Computed values

[non-SCC DFTB (tight binding)] fluorite SiO2, external pressure of 8 GPa: ΔH relative to Pa-3 = 1087 meV per atom